Computed values

compound & space group & system & measured & method & result \\
\hline
tetragonal LiOH & P4/nmm & - & refractive index 1.464 & PBEsol+D3(BJ)-ATM & lowest q = 0 optical phonon frequency ν_opt (minus sign if imaginary) 282.9 cm⁻¹; mean high-frequency relative permittivity 2.424; isotropically averaged refractive index n(λ → ∞) 1.557; birefringence Δn (n_e − n_o) -0.044 \\
monoclinic Ti₂RuSeS₂ & C2 & - & - & PBEsol & electronic density of states near the Fermi level (within about 0.4 eV) 0.722 states/eV per atom \\
hexagonal Ge₃Si₃N₈ & P6̄ & (112̄0) biaxial strain, ε_∥ = +2.4%, ε_⊥ = 0 & - & PBE+D3 & computed E_g 2.42 eV \\
WMoO6 & P4/n & +2% uniaxial strain along [100], other dimensions held & - & PBEsol & mean nearest-neighbour distance 1.818 Å; distance from molybdenum to the closest atom in its first coordination shell 1.732 Å; longest Mo–neighbour distance in the first coordination sphere 1.901 Å \\
hexagonal HoEu₂Co₈Al & P6₃/mmc & - & - & PBE+U & volume per atom 15.4 Å³/atom \\
orthorhombic Y₂Sc₃N₅ & Immm & - & - & PBE & volume per atom 12.9 Å³/atom \\
TiNb5N6 & R32 & - & - & r²SCAN & calculated density 7.882 g/cc; mean nearest-neighbour distance 2.190 Å; unit-cell parameter a 5.136 Å; c-axis lattice parameter 16.50 Å; mean distance between the titanium site and the 6 closest atoms 2.187 Å \\
rhombohedral Al₂TeSe & R3m & - & - & HSE06@PBE & computed direct gap E_g,dir 1.990 eV \\
orthorhombic Zn₃HgTe₄ & Amm2 & Ima2-ordered & - & MACE-MPA-0 (machine-learned potential) & volume per atom 31.5 Å³/atom \\
ZrNBr & Pmmn & - & - & PBE+D3(BJ) & VRH shear modulus G 28.33 GPa; Hill-averaged Young's modulus 68.80 GPa; Poisson's ratio from the Hill-averaged bulk and shear moduli 0.214 \\
zinc-blende SiGe & - & - & - & GFN1-xTB (tight binding) & VRH shear modulus G 38.87 GPa; Hill-averaged Young's modulus 99.68 GPa; second-order elastic constant C11 114.1 GPa; second-order elastic constant C12 57.40 GPa; second-order elastic constant C44 48.03 GPa; Poisson's ratio from the Hill-averaged bulk and shear moduli 0.282 \\
monoclinic InGa₃Se₄ & Cm & biaxial ε_∥ = -0.8%, (100) plane & - & optB88-vdW & hole effective mass (harmonic mean over directions) 0.225 mₑ \\